- NaBa₂CuO₄ (P4/mmm, no. 123): r2SCAN + spin-orbit coupling valence spin splitting 0.00 meV, valence spin splitting coefficient α 0.00 eV Å, conduction spin splitting 0.00 meV, conduction spin splitting coefficient α 0.00 eV Å